First-principles data

When Cu on Mg's site in MgSeO4 [Cmcm] (in equilibrium with the phases into which the crystal would decompose) is calculated with r2SCAN with HSE06 band edges, the E_f(q = +1, EF = E_VBM) is -0.69 eV and the E_f(q = 0, EF = E_VBM) is 0.39 eV. When a Tb antisite on the W site in Tb3WO6(BO3) [P63] (Δμ at the growth limit of lowest defect ΔHf) is calculated with r2SCAN with HSE06 band edges, the E_f(q = 0, EF = E_VBM) is 5.73 eV, the E_f(q = -1, EF = E_VBM) is 7.32 eV, the E_f(q = -2, EF = E_VBM) is 9.03 eV and the E_f(q = -3, EF = E_VBM) is 11.05 eV. When S incorporated on the F sublattice in BaZn(CO3)F2 [P63/m] (Δμ at the growth limit of lowest defect ΔHf) is calculated with r2SCAN with HSE06 band edges (remark: further charges may be stable), the E_f(q = +2, EF = E_VBM) is -0.33 eV. When Mn on Cu's site in Ag3Cu3P2S8 [P1] (site 1a at 0.49 0.86 0.75, in the growth that favours it most) is calculated with r2SCAN with HSE06 band edges, the E_f(q = +1, EF = E_VBM) is -0.17 eV and the E_f(q = 0, EF = E_VBM) is 1.45 eV. We ran r2SCAN with HSE06 band edges on W on Nb's site in Li3NbO4 [P2/c] (in the growth that favours it most) (remark: further charges may be stable) and found that its E_f(q = +1, EF = E_VBM) is -3.63 eV. When Sn on Nb's site in Ba6SnNb4O18 [R-3m] (site 6c at 0 0 0.28, in the growth that favours it most) is calculated with r2SCAN with HSE06 band edges, the E_f(q = 0, EF = E_VBM) is 1.53 eV and the E_f(q = -1, EF = E_VBM) is 2.33 eV. When S on N's site in Sr2VN3 [C2/c] (site 8f at 0.22 0.34 0.37, in the growth that favours it most) is calculated with r2SCAN with HSE06 band edges (remark: further charges may be stable), the E_f(q = +1, EF = E_VBM) is -0.14 eV. We ran r2SCAN with HSE06 band edges on the Nb self-interstitial in foordite (SnNb2O6) (Δμ at the growth limit of lowest defect ΔHf) and found that its E_f(q = +5, EF = E_VBM) is -5.03 eV, its E_f(q = +4, EF = E_VBM) is -3.34 eV, its E_f(q = +3, EF = E_VBM) is -1.81 eV and its E_f(q = +1, EF = E_VBM) is 2.12 eV. We ran r2SCAN with HSE06 band edges on Sc incorporated on the Mg sublattice in Cu2MgO4 [I41/a] (host decomposition products as atomic reservoirs) (remark: further charges may be stable) and found that its E_f(q = 0, EF = E_VBM) is 0.06 eV. When Nb incorporated on the Ti sublattice in PX-phase PbTiO3 (Δμ at the growth limit of lowest defect ΔHf) is calculated with r2SCAN with HSE06 band edges (remark: further charges may be stable), the E_f(q = +1, EF = E_VBM) is -2.12 eV and the E_f(q = 0, EF = E_VBM) is 1.19 eV. We ran r2SCAN with HSE06 band edges on Al incorporated on the Ti sublattice in ordered Hf0.5Ti0.5O2 [P-1] (Δμ at the growth limit of lowest defect ΔHf) (remark: further charges may be stable) and found that its E_f(q = +1, EF = E_VBM) is 0.90 eV. When Cl incorporated on the O sublattice in KNb3O8 [Cmcm] (8f (0, 0.43, 0.56), growth conditions giving the lowest defect formation energy) is calculated with r2SCAN with HSE06 band edges (remark: further charges may be stable), the E_f(q = +1, EF = E_VBM) is -2.40 eV and the E_f(q = 0, EF = E_VBM) is 1.21 eV. We ran r2SCAN with HSE06 band edges on Cr incorporated on the Sn sublattice in ilmenite-type CaSnO3 (Δμ at the growth limit of lowest defect ΔHf) and found that its E_f(q = +1, EF = E_VBM) is -0.90 eV and its E_f(q = 0, EF = E_VBM) is 1.01 eV. When Sb incorporated on the Sn sublattice in TiSn9O20 [C2/m] (Wyckoff position 4i (0.4, 0, 0.9), at the chemical potential limit that most favours the defect) is calculated with r2SCAN with HSE06 band edges, the E_f(q = 0, EF = E_VBM) is 0.39 eV. When Cr incorporated on the As sublattice in SrAgAsO4 [Cmcm] (host decomposition products as atomic reservoirs) is calculated with r2SCAN with HSE06 band edges, the E_f(q = 0, EF = E_VBM) is 1.04 eV. We ran r2SCAN with HSE06 band edges on Al incorporated on the Hf sublattice in ordered Hf0.875Zr0.125O2 [P1] (1a site at x = 0.53, y = 0.03, z = 0.56, growth conditions giving the lowest defect formation energy) and found that its E_f(q = 0, EF = E_VBM) is 2.67 eV and its E_f(q = -1, EF = E_VBM) is 3.71 eV. We ran r2SCAN with HSE06 band edges on O on F's site in BaGaF5 [P212121] (site 4a at 0.02 0.86 0.0, in the growth that favours it most) and found that its E_f(q = +2, EF = E_VBM) is -1.06 eV. We ran r2SCAN with HSE06 band edges on interstitial Bi in Bi2Al4O9 [Pbam] (in the growth that favours it most) (remark: further charges may be stable) and found that its E_f(q = +2, EF = E_VBM) is 0.73 eV. We ran r2SCAN with HSE06 band edges on Mn incorporated on the Zn sublattice in wurtzite-derived Zn3WN4 (4b site (0.25, 0.33, 0.5), in equilibrium with the compound's decomposition products) and found that its E_f(q = +2, EF = E_VBM) is -1.31 eV, its E_f(q = +1, EF = E_VBM) is -0.66 eV and its E_f(q = 0, EF = E_VBM) is 0.34 eV. We ran r2SCAN with HSE06 band edges on W on Ta's site in SrTaF7 [P21/m] (in the growth that favours it most) (remark: Its formation energy is below zero at every Fermi level, so either the crystal takes up this defect in bulk, or a competing phase that would limit it isn't listed) and found that its E_f(q = +1, EF = E_VBM) is -5.02 eV, its E_f(q = 0, EF = E_VBM) is -0.16 eV and its E_f(q = -1, EF = E_VBM) is 6.16 eV. When a S antisite on the F site in KHfS2F [P21/m] (Δμ at the growth limit of lowest defect ΔHf) is calculated with r2SCAN with HSE06 band edges (remark: further charges may be stable), the E_f(q = +2, EF = E_VBM) is -0.59 eV. When Hf incorporated on the Nb sublattice in Nb2O5 [P1] (1a site at x = 0.94, y = 0.35, z = 0.53, growth conditions giving the lowest defect formation energy) is calculated with r2SCAN with HSE06 band edges (remark: further charges may be stable), the E_f(q = -1, EF = E_VBM) is 2.70 eV. When a Te antisite on the Ge site in SrGeTeO6 [P312] (Δμ at the growth limit of lowest defect ΔHf) is calculated with r2SCAN with HSE06 band edges (remark: further charges may be stable), the E_f(q = +2, EF = E_VBM) is -4.67 eV, the E_f(q = +1, EF = E_VBM) is -1.46 eV and the E_f(q = 0, EF = E_VBM) is 1.73 eV. When Ta on Al's site in AlTaO4 [C2/m] (in the growth that favours it most) is calculated with r2SCAN with HSE06 band edges, the E_f(q = 0, EF = E_VBM) is 1.64 eV. We ran r2SCAN with HSE06 band edges on the W self-interstitial in Lu2WO6 [P212121] (Δμ at the growth limit of lowest defect ΔHf) (remark: further charges may be stable; From another starting structure this defect rearranged the whole cell, so a lower form exists, its energies are upper limits, and its levels may be wrong) and found that its E_f(q = 0, EF = E_VBM) is 4.32 eV. We ran r2SCAN with HSE06 band edges on the Rb self-interstitial in RbSmO2 [R-3m] (Δμ at the growth limit of lowest defect ΔHf) (remark: further charges may be stable) and found that its E_f(q = +1, EF = E_VBM) is 0.27 eV. When Al incorporated on the Si sublattice in BaSiO3 [R-3m] (Wyckoff 6c, x = 0, y = 0, z = 0.38, in the chemical potential limit that most favors the defect) is calculated with r2SCAN with HSE06 band edges (remark: further charges may be stable; Its formation energy is below zero at every Fermi level, so either the crystal takes up this defect in bulk, or a competing phase that would limit it isn't listed), the E_f(q = 0, EF = E_VBM) is -0.28 eV and the E_f(q = -1, EF = E_VBM) is 0.71 eV. We ran r2SCAN with HSE06 band edges on W on Hf's site in HfO2 [Pca21] (in the growth that favours it most) (remark: further charges may be stable) and found that its E_f(q = -4, EF = E_VBM) is 21.34 eV. When Mg incorporated on the In sublattice in Ag2InGaO4 [P-3m1] (host decomposition products as atomic reservoirs) is calculated with r2SCAN with HSE06 band edges, the E_f(q = 0, EF = E_VBM) is 1.09 eV and the E_f(q = -1, EF = E_VBM) is 1.23 eV. When the N self-interstitial in ordered In0.5Ga0.5N [I-42d] (host decomposition products as atomic reservoirs) is calculated with r2SCAN with HSE06 band edges (remark: further charges may be stable), the E_f(q = +3, EF = E_VBM) is 1.62 eV. When Hf incorporated on the Sn sublattice in scrutinyite-type SnO2 (Δμ at the growth limit of lowest defect ΔHf) is calculated with r2SCAN with HSE06 band edges, the E_f(q = 0, EF = E_VBM) is 0.23 eV. We ran r2SCAN with HSE06 band edges on La on Ba's site in BaMgO2 [Cmcm] (in the growth that favours it most) (remark: further charges may be stable) and found that its E_f(q = +1, EF = E_VBM) is -3.09 eV.